Computed values

- Mn6TeO12 (space group R-3), transition: Curie: HSE06 fit to orders, Monte Carlo Curie temperature by the fit to orders in HSE06 92 K
- VOF (space group Pmn21): HSE06 fit to orders, Monte Carlo Curie temperature by the fit to orders in HSE06 108 K
- TaNiO4 (space group I41md): HSE06 fit to orders, Monte Carlo Curie temperature by the fit to orders in HSE06 215 K
- Cu5FeO4 (space group P-1), transition: Curie: HSE06 fit to orders, Monte Carlo Curie temperature by the fit to orders in HSE06 398 K
- MnF3 (manganese(III) fluoride) (space group I41/a), transition: Curie: HSE06 fit to orders, Monte Carlo Curie temperature by the fit to orders in HSE06 42 K
- MgCr2Te4 (space group Fd-3m), transition: Curie: HSE06 fit to orders, Monte Carlo Curie temperature by the fit to orders in HSE06 140 K
- AgCo(SeO3)2 (space group P21/c), transition: Curie: HSE06 fit to orders, Monte Carlo Curie temperature by the fit to orders in HSE06 84 K
- RuFeNiMgO6 (space group R3), transition: Curie: HSE06 fit to orders, Monte Carlo Curie temperature by the fit to orders in HSE06 341 K